Crystal & Space group & Case & Method & Remark & Result \\
\hline
VTaO5 & P21/m & sheared by +1.12% between the [010] and [001] axes & PBE & - & directional harmonic mean hole mass ⟨1/m_h*⟩⁻¹ 2.636 m_0; strain energy per atom 0.063 meV per atom; shear stress 0.217 GPa \\
ZnCdMg2O4 & P4mm & - & RPBE & - & directional harmonic mean hole mass ⟨1/m_h*⟩⁻¹ 0.741 m_0 \\
zirconium titanate & C2 & - & PBE & - & directional harmonic mean hole mass ⟨1/m_h*⟩⁻¹ 1.380 m_0 \\
Mg3PAs & Pmm2 & - & LDA & doubtful & directional harmonic mean hole mass ⟨1/m_h*⟩⁻¹ 0.319 m_0 \\
GeSi7 & Amm2 & biaxially strained by +1% in the (100) plane, cell otherwise fixed & GFN1-xTB (tight binding) & doubtful: the gap is so narrow that the bands may be inverted & directional harmonic mean hole mass ⟨1/m_h*⟩⁻¹ 0.278 m_0 \\
InSc4N5 & R-3m & - & PBE & - & directional harmonic mean hole mass ⟨1/m_h*⟩⁻¹ 0.397 m_0 \\
Cu2CsCl3 & Cmcm & - & PBEsol & - & directional harmonic mean hole mass ⟨1/m_h*⟩⁻¹ 3.082 m_0 \\
In4AlGaSe3S3 & Cm & -2% biaxial strain in the (001) plane & PBE+D3(BJ) & - & directional harmonic mean hole mass ⟨1/m_h*⟩⁻¹ 0.431 m_0; strain energy per atom 4.133 meV per atom; average of the two in-plane principal stresses (tension taken as positive) -1.400 GPa \\